Simulation summary

According to HSE06, N<sub>O</sub> in rutile SnO<sub>2</sub> (charge +3, spin 1, about C1 symmetry) (remark: this charge is never the stable one) has an integrated spin density summed over all N sites of 1.25 electrons, an integrated spin density summed over all O sites of 0.70 electrons and an integrated spin density summed over all Sn sites of 0.05 electrons.